Calculated properties

Calculations on the W<sub>Sn</sub> defect in cassiterite (tin dioxide) (charge +2, atom: O with 1 W at 1.93 Å and 2 Sn at 2.17 to 2.18 Å, 1.9 Å from the defect) with PBEsol ΔSCF on r2SCAN geometries (remark: such values missed their lab check) yield a change in oxygen 1s binding energy from its perfect-crystal value of 1.08 eV.

With scalar-relativistic Hartree-Fock, we obtain for the carbon–oxygen neutral-atom pair in isolation (lowest electronic state found, relative to the separate atoms) (remark: not checked against measurements) an interatomic potential energy U(r) at r = 0.25 Å of 746.2 eV, an interatomic potential energy U(r) at r = 0.3 Å of 509.2 eV, an interatomic potential energy U(r) at r = 0.35 Å of 367.9 eV, an interatomic potential energy U(r) at r = 0.4 Å of 271.8 eV, an interatomic potential energy U(r) at r = 0.45 Å of 198.0 eV and an interatomic potential energy U(r) at r = 0.5 Å of 140.2 eV.

With HSE06 on r2SCAN geometries, we obtain for a Ga atom (bonded to 4 O; 3.48 Å from the defect) at interstitial H (charge +1; as a hydroxyl; nearest metals Ga at 2.3 Å, Zn at 2.5 Å, Zn at 2.7 Å, In at 2.8 Å and In at 3.5 Å) in amorphous InGaZnO4 (cooled at 270 K/ps) (remark: such values missed their lab check; a learned potential made the glass; includes a lasting rearrangement of the glass) a quadrupole interaction constant C_Q of the ⁷¹Ga nucleus of -16.7 MHz.

With RPBE//r2SCAN+rVV10, we obtain for the etch step (*O)SiF3 + H2O(g) → *OH + SiF3(OH)(g) (H2O breaking the last Si-O back bond; once the site has reacted with 2 HF) on hydroxylated α-cristobalite SiO<sub>2</sub>(101) surface with a single-silanol density of 4.9 OH/nm² (1.63 nm² cell) (remark: r2SCAN+rVV10 missed its lab check on barriers) an activation energy from the adsorbed state of 1.41 eV, an energy of the TS referenced to the separated reactants of 1.15 eV and an E<sub>a</sub>,rev (from the adsorbed products) of 1.36 eV.

With scalar-relativistic ωB97M-V, we obtain for the potassium–iridium neutral-atom pair in isolation (lowest electronic state found, head-on collision, by centre-of-mass energy) (remark: not checked against measurements; lacks spin-orbit coupling, which matters here) a minimum approach distance at an energy of 1 eV of 1.924 Å, a minimum approach distance at an energy of 3 eV of 1.762 Å, a minimum approach distance at an energy of 10 eV of 1.549 Å, a minimum approach distance at an energy of 30 eV of 1.331 Å and a minimum approach distance at an energy of 100 eV of 1.072 Å.

Calculations on an O atom (in CH3O; bonded to C, and to Hf of the surface; accepting an H bond from O) of reacted MeOH (split into CH3O (on Hf) and H (on O)) on clean monoclinic HfO<sub>2</sub>(001) surface (coverage 0.95 per nm²) with PBEsol ΔSCF on r2SCAN+rVV10 geometries (remark: not checked against measurements; the surface is metastable, as it has a lower form; other products may be lower) yield an O 1s core-level shift relative to O bonded to H and C in gas-phase methanol of -2.07 eV.

With r2SCAN-D4/SMD//B3LYP-D4, we obtain for aqueous Si–N hydrolysis of the Si(OH)<sub>2</sub>F-NHSiH<sub>3</sub> cluster model of SiN_x with water as the attacking species (3 further explicit waters, in pure water, associative path) (remark: this method missed its lab check; the change with temperature is unreliable; ωB97M-V's Si-N barriers are far below those from measured etch rates) a log10 k (Eyring, per bond, k in s⁻¹, 80 °C, pure water) of 5.0 and a log10 k (Eyring, per bond, k in s⁻¹, 160 °C, pure water) of 4.6.

With r2SCAN+rVV10, we obtain for the short-circuited Ru(0001)/Pca2_1-Hf<sub>0.5</sub>Zr<sub>0.5</sub>O<sub>2</sub>(111)/Ru(0001) heterostructure (6 cation planes thick, ordered alloy, hcp Ru strained to fit the film, abrupt single-domain model, polarization counted from cubic fluorite, polarized from bottom to top, with one O vacancy just under cation plane 3 from the bottom (by its place in the cubic fluorite), on a site that is threefold in the bulk, one per 45 Å², neutral cell, planes counted from the interface that the polarization points away from) (remark: not checked against measurements) an out-of-plane polar cation–anion displacement in cation layer 1 of 0.00 Å, an out-of-plane polar cation–anion displacement in cation layer 2 of 0.02 Å, an out-of-plane polar cation–anion displacement in cation layer 3 of 0.23 Å, an out-of-plane polar cation–anion displacement in cation layer 4 of 0.24 Å, an out-of-plane polar cation–anion displacement in cation layer 5 of 0.25 Å and an out-of-plane polar cation–anion displacement in cation layer 6 of 0.31 Å.

Calculations on the gas-phase dissociative ionization e⁻ + Ti(tBu)Cl3 → Ti(tBu)Cl2 + Cl⁺ + 2 e⁻ with ωB97M-V//ωB97X-D3(BJ) (remark: not checked against measurements) yield a 0 K thermochemical threshold energy of 17.13 eV.

With r2SCAN+rVV10, we obtain for tricarbonyl(trimethylenemethane)ruthenium adsorbed on a full inhibitor layer of butanal (bound by butanal → C4H7O* + H*; 3.8 per nm²) on clean C54-TiSi<sub>2</sub>(001) (1.57 nm² cell) (remark: not checked against measurements; the inhibitors move aside, over an unknown barrier; the slab has a lower form) an adsorption energy of the intact molecule, negative when bound of -0.66 eV.

Calculations on perovskite BaTiO3 ((001) film clamped to the lattice of SrMoO3, space group Cm, pseudocubic axes a ≤ b) with PBEsol on r2SCAN+rVV10 geometries (remark: this method missed its lab check) yield an optical dielectric constant ε<sub>opt</sub> (E ∥ a) of 6.20, an ε^∞_bb of 6.20 and an optical permittivity ε<sub>∞</sub> along c of 5.62.

Calculations on a full inhibitor layer of imidazole (bound by imidazole → C3H3N2* + ½ H2) on clean Mo(110) surface (1.54 nm² cell, 5.9 molecules per nm²) with r2SCAN+rVV10 yield an E<sub>vac</sub> − E<sub>F</sub> of 1.49 eV.

Calculations on CHCNCH adsorbed on Al/Ir-terminated IrAl(110) with rev-vdW-DF2 (remark: this method missed its lab check) yield an energy of formation from CH<sub>4</sub>(g), NH<sub>3</sub>(g) and H<sub>2</sub>(g) of 4.67 eV.

With RPBE//rev-vdW-DF2, we obtain for cyclo[CH<sub>2</sub>CH<sub>2</sub>CHCHCH]* → CpH* + H* on Ru(10-15) (remark: not checked against measurements) a Δ<sub>r</sub>E for separately adsorbed species of -0.36 eV.

With transition-state theory on RPBE//r2SCAN+rVV10, we obtain for the reaction O-AlMe2* + H2O → O-AlMe(OH)* + CH4 (co-reactant's ligand exchange; following O-H* + AlMe3 → O-AlMe2* + CH4; the grafted Al is bonded to one O and one OH of the surface) on OH-terminated α-Al<sub>2</sub>O<sub>3</sub>(0001) with a bridging-OH coverage of 15.3 per nm² (1.37 nm² cell) (remark: r2SCAN+rVV10 missed its lab check on barriers) a base-10 logarithm of the per-site rate (s⁻¹, per free site) of barrier crossing from the gas at 1 Torr and 100 °C of -4.6, a base-10 logarithm of the per-site rate (s⁻¹, per free site) of barrier crossing from the gas at 1 Torr and 200 °C of -3.4, a base-10 logarithm of the per-site rate (s⁻¹, per free site) of barrier crossing from the gas at 1 Torr and 300 °C of -2.5, a base-10 logarithm of the per-site rate (s⁻¹, per free site) of barrier crossing from the gas at 1 Torr and 400 °C of -1.9, a common logarithm of the rate constant in s⁻¹ for the adsorbed reactant to cross the barrier at 100 °C of 2.8 and a common logarithm of the rate constant in s⁻¹ for the adsorbed reactant to cross the barrier at 200 °C of 4.7.

Calculations on SiMe3(NHSiMe3) adsorbed on bare α-MoO3(010) (coverage 0.77 per nm², intact) with r2SCAN+rVV10 (remark: the gap nearly closes, so it's sensitive to the cell and method) yield an adsorption-induced deformation energy of the surface of 0.01 eV, an energy cost of distorting the adsorbate from its free geometry to its adsorbed geometry of 0.01 eV, an interaction energy of adsorbate and substrate frozen in their adsorbed geometries of -0.55 eV and an E<sub>c</sub>^nl contribution to E<sub>ads</sub> of -0.43 eV.

Calculations on the gas-phase dissociative ionization e⁻ + Ta(O)Me2 → Ta(O)Me + CH3⁺ + 2 e⁻ with PBE0-D3(BJ)//ωB97X-D3(BJ) (remark: not checked against measurements) yield a 0 K thermochemical threshold energy of 13.35 eV.

Calculations on Ni4 cluster adsorbed on the bare theta-TaN(0001) surface with Ta termination (lowest form found, unreacted with the surface) with RPBE (remark: the same calculation in r2SCAN+rVV10 missed its lab check) yield an E<sub>b</sub>/n relative to isolated adatoms (positive = attractive) of -0.02 eV, an energy cost of splitting off one atom as an isolated adatom of -0.05 eV, an excess energy per atom relative to the bulk metal of -0.40 eV, a cohesive energy per atom of the adsorbed cluster, including its bonding to the surface, vs. free atoms (positive = bound) of 4.54 eV and an E<sub>frag</sub> (2 + 2 atoms, fragments adsorbed) of -0.01 eV.

With r2SCAN+rVV10, we obtain for charge-compensated Ga-doped tetragonal ZrO<sub>2</sub> (P42/nmc) with Ga on 6.25% of cation sites and vacancies on 1.56% of O sites (clamped to the polar phase's (001) plane at -1% biaxial strain, in its own lowest orientation, one quasi-random Zr30Ga2O63 cell) (remark: not checked against measurements) a direction-averaged optical permittivity of 5.02.

Calculations on the vanadium–cobalt neutral-atom pair in isolation (lowest electronic state found) with scalar-relativistic r2SCAN yield an E(next) − E(lowest) for the electron configurations found at R = 0.9 Å of 0.01 eV, an E(next) − E(lowest) for the electron configurations found at R = 1 Å of 0.01 eV, an E(next) − E(lowest) for the electron configurations found at R = 1.1 Å of 0.01 eV, an E(next) − E(lowest) for the electron configurations found at R = 1.2 Å of 0.18 eV, an E(next) − E(lowest) for the electron configurations found at R = 1.3 Å of 0.27 eV and an E(next) − E(lowest) for the electron configurations found at R = 1.4 Å of 0.33 eV.

Calculations on a near-interface N dangling bond with two Si back bonds for Si<sub>3</sub>N<sub>4</sub> on polar-oriented Al<sub>0.25</sub>Ga<sub>0.75</sub>N (5.5 Å into the amorphous Si3N4 from interface 1, the metal face, (0001), of Al0.25Ga0.75N against Si3N4, total charge 0, reaction: N• + H2 → N-H + H) with RPBE (remark: one path at one site in one model; the released atom ends up bonded, not free; not checked against measurements) yield a transition-state energy relative to the isolated neutral dangling bond and gas-phase H<sub>2</sub> of 1.48 eV, a final-state energy relative to the isolated neutral dangling bond and gas-phase H<sub>2</sub> of 0.44 eV and a reaction energy ΔE<sub>r</sub> with non-interacting reactants and non-interacting products of 0.25 eV.

With HSE06, we obtain for H_i near the SiO<sub>2</sub>/Si<sub>0.5</sub>Ge<sub>0.5</sub>(001) interface, Si<sub>0.5</sub>Ge<sub>0.5</sub> strained to Si (0.4 Å into the amorphous SiO2 from interface 1, bonded to 1 Si at charge +1, bonded to 1 Si at charge -1) (remark: one site in one model) a total spin magnetisation in charge state +1 of 0.00 Bohr magnetons, a minimum bond length at the H atom (H–Si bond), charge state +1 of 1.465 Å and an intrinsic atomic orbital charge, H atom, q = +1 of -0.11 e.

With ωB97X-D3(BJ), we obtain for gaseous Si(NMe2)3(OEt) (name: tris(dimethylamino)(ethoxy)silane) an E<sub>ZPE</sub> of 8.790 eV.

Calculations on the reaction Mg(C5H5)2(g) + H* → MgC5H5* + C5H6(g) (exchange with a surface group; the molecule's C atom bonds to the surface group's H atom, and the rest of the molecule stays on the surface) at a surface P atom on H-covered InP(001)-2×2 (one H on each dimer, 1.39 nm² cell) with r2SCAN+rVV10 yield a zero-point energy correction to the activation energy from the adsorbed state of -0.08 eV, a ZPE correction to the apparent activation barrier, measured from the separated reactants of -0.09 eV, a change in zero-point energy on adsorption, before reaction of -0.01 eV and a change in the reaction energy on including ZPE, for separated reactants going to separated products of 0.03 eV.